| Crystal | Case | Theory | Remark | Energy relative to the AcB CbA stacking [meV per unit cell] | Interlayer distance between facing atomic planes [Å] | Interlayer shear mode frequency in the rigid-layer approximation [cm⁻¹] | LB mode frequency (rigid-layer approximation) [cm⁻¹] |
|---|---|---|---|---|---|---|---|
| a bilayer of BiTeBr (Te-Bi-Br from the bottom) on BiTeBr (Br-Bi-Te from the bottom) in AcB AcB stacking | sites lettered from the bottom, anions in capitals | r²SCAN+rVV10 | not checked against measurements | -11.51 | 3.232 | 13.7 | 21.0 |